DFT results

We ran PBEsol on PtZn in Pmmn and found that its formation energy from the elements is -0.41 eV atom⁻¹. When Zr2GaSe4 in P2/m is calculated with MACE-MPA-0 (machine-learned potential), the formation energy from the elements is -1.12 eV atom⁻¹. When La2AuZnSi2 in P-6m2 is calculated with vdW-DF-cx (remark: doubtful: it includes the strain energy of another functional's geometry), the formation energy from the elements is -0.75 eV atom⁻¹. We ran r2SCAN-L on Hf5ZrRh4 in P4/mmm (remark: doubtful: it includes the strain energy of another functional's geometry) and found that its formation energy from the elements is -0.68 eV atom⁻¹. When Zr2Ir2InAl in P-6m2 is calculated with AM05, the formation energy from the elements is -0.63 eV atom⁻¹. When HfTi2Zn2Al2 in Cm (ordered, space group Cm, 70% unlike pairs) is calculated with HSE06 (remark: doubtful: it includes the strain energy of another functional's geometry), the formation energy from the elements is -0.31 eV atom⁻¹. We ran LDA on InTe2 in P6_3/mmc (remark: doubtful: it includes the strain energy of another functional's geometry) and found that its formation energy from the elements is -0.02 eV atom⁻¹. When HfMo5 in Cmmm is calculated with PET-OMat-S (machine-learned potential), the formation energy from the elements is -0.05 eV atom⁻¹. We ran SevenNet-0 (machine-learned potential) on W2MnTe4Se2 in P3m1 (remark: not the ground state; doubtful: it includes the strain energy of another functional's geometry) and found that its formation energy from the elements is -0.21 eV atom⁻¹. We ran rSCAN on HfAgZn2 in Fm-3m and found that its formation energy from the elements is -0.08 eV atom⁻¹. When PtNiSi in P4/nmm is calculated with rMS-RPBEl, the formation energy from the elements is -0.66 eV atom⁻¹. We ran r2SCAN on IrYF6 in R-3 (remark: doubtful: it relaxed to a cell whose proportions differ from the given one's by over 8%) and found that its formation energy from the elements is -2.95 eV atom⁻¹. We ran r2SCAN on Hf4TiAl3 in Fmmm and found that its formation energy from the elements is -0.28 eV atom⁻¹. When TiNbCo5Pt in Pmm2 is calculated with LDA, the formation energy from the elements is -0.41 eV atom⁻¹. When FeAl2 in Fddd is calculated with PBEsol, the formation energy from the elements is -0.36 eV atom⁻¹. In the lab, FeAl2 (P-1) shows a formation enthalpy of -81.46 kJ/mol, or -0.2814 eV/atom (298 K). We ran HSE06 on PtGa2SnO6 in R3 and found that its formation energy from the elements is -1.13 eV atom⁻¹. We ran vdW-DF2 on CaPbAg4Ge2S8 in P222 (remark: doubtful: it includes the strain energy of another functional's geometry) and found that its formation energy from the elements is -0.60 eV atom⁻¹. When CsCuBr3 in I4/mmm is calculated with SCAN (remark: doubtful: it includes the strain energy of another functional's geometry), the formation energy from the elements is -1.22 eV atom⁻¹. We ran HSE06 on Mn5Si2Al in I4/mmm (remark: doubtful: it relaxed to a cell whose proportions differ from the given one's by over 8%) and found that its formation energy from the elements is 0.05 eV atom⁻¹. When GaSCl in R3m is calculated with r2SCAN+D3(BJ), the formation energy from the elements is -1.11 eV atom⁻¹. When CoNi3Cu4 in P4mm is calculated with LDA (remark: doubtful: it includes the strain energy of another functional's geometry), the formation energy from the elements is 0.06 eV atom⁻¹. We ran PBEsol on Fe4Co2PdNi3 in Amm2 and found that its formation energy from the elements is 0.00 eV atom⁻¹. We ran PET-MAD-S 1.6 (machine-learned potential) on PbCdSn2Se4 in P2 and found that its formation energy from the elements is -0.53 eV atom⁻¹. When Ca2SOCl2 in C2 is calculated with PBEsol+D3 (remark: doubtful: it includes the strain energy of another functional's geometry), the formation energy from the elements is -2.17 eV atom⁻¹. We ran PET-MAD-S 1.6 (machine-learned potential) on CdSnF6 in R-3 and found that its formation energy from the elements is -2.66 eV atom⁻¹. When AgAu in Pmma is calculated with rSCAN (remark: doubtful: it includes the strain energy of another functional's geometry), the formation energy from the elements is -0.06 eV atom⁻¹. In experiments on Ag0.5Au0.5 (alloy, Fm-3m), the formation enthalpy is -0.95 kcal/mol, or -0.0412 eV/atom (solid solution). When AgGa4AlSe8 in P-42m is calculated with HSE06 (remark: doubtful: it includes the strain energy of another functional's geometry), the formation energy from the elements is -0.71 eV atom⁻¹. When NbRuCo in P6_3/mmc is calculated with PBEsol, the formation energy from the elements is -0.24 eV atom⁻¹. When Ca2LiPt4Ge3 in P-4m2 is calculated with MS-B86bl, the formation energy from the elements is -0.83 eV atom⁻¹. When Hf3Ta2WN6 in P3m1 is calculated with HSE06 (remark: doubtful: it includes the strain energy of another functional's geometry), the formation energy from the elements is -1.29 eV atom⁻¹. We ran SevenNet-l3i5 (machine-learned potential) on Ca2LaYCu2Se6 in Pm and found that its formation energy from the elements is -1.52 eV atom⁻¹. When Zr2MnS4 in Fd-3m (FM state) is calculated with PBEsol, the formation energy from the elements is -1.35 eV atom⁻¹.